When LaRu3Si2 (space group P6/mmm) (-3% uniaxial strain along [0001]) is calculated with PBE, the density of states within about 0.2 eV of the Fermi energy is 0.801 states/eV per atom and the σ (uniaxial, tension positive) is -0.849 GPa.